Computed values

Au3ZnAl3 (R3c, no. 161); DFT (PBE); theoretical density 10.09 g/cm³; signed distance to the hull of all other phases (positive above) 79 meV atom⁻¹; atomization energy per atom 3.22 eV atom⁻¹; total DOS at the Fermi energy 0.24 per eV per atom
BaNi2Ga2 (Cmcm); DFT (r2SCAN); total magnetic moment per atom 0.0 μ_B/atom